SbBP2 (space group P3m1)
functional: DFT (LDA)
remark: doubtful: it includes the strain energy of another functional's geometry
ΔEf: 0.3 eV/atom